Simulation summary

| compound | system | theory | remark | initial-state part of the Ti 2p3/2 shift (relative to Ti bonded to 4 N in gaseous Ti(NMe2)4) [eV] |
|---|---|---|---|---|
| TiO2(001) (anatase, hydroxylated, terminal OH at 4.7 nm⁻²) | Ti atom (in C2H8NOTi; bonded to O and N, and to 2 O of the surface) of the adsorbed product of the step (O)2Ti(NMe2)2* + H2O → (O)2Ti(NMe2)(OH)* + HNMe2 (earlier: Ti(NMe2)4 binds at O-H and loses NMe2 as HNMe2, then the grafted group loses NMe2 as HNMe2 to another O-H), coverage 0.78 per nm² | r²SCAN ΔSCF on r²SCAN+rVV10 geometries | not checked against measurements; the real surface's full reconstruction is left out; one NMe2 had taken a further hydrogen beforehand, which the equation doesn't show; the product may have lower forms; less sure for a transition metal in a compound | 3.14 |